Calculated properties

LDA gives C4H8N10O8 (P-1) (at 1.5 GPa) a directionally averaged hole effective mass (harmonic mean) of 2.944 m₀. LDA gives TiP-type HfAs (+2% biaxial strain in the (0001) plane) an atomic volume of 19.3 Å^3/atom. PET-OMAD-S (machine-learned potential) gives Ca₃RhCu (P2₁/m, No. 11) a bulk modulus K of 42 GPa. rVV10 predicts that C2H8ClNOPb (P-1) has an arithmetic mean of the Voigt and Reuss shear moduli of 3.84 GPa, a polycrystalline Young's modulus (Hill) of 10.10 GPa and a Poisson's ratio (Voigt–Reuss–Hill average) of 0.317. PBEsol gives PbMgSeTe (P2/m) a bulk modulus K of 52 GPa. MS-PBEl predicts that Ag₅CoSn₂ (R3m, No. 160) has a net magnetization of 0.23 μB per atom. GAM gives YGe₂ (I4₁/amd, No. 141) a computed E_gap of 0.00 eV. Experimentally, YGe2 (I41/amd) has a band gap of 0 eV (Cc (tetragonal), a metal, no gap). HSE06 predicts that Ba₂UP₂O₁₀ (C2/m, No. 12) has a formation energy per atom of -3.05 eV atom⁻¹.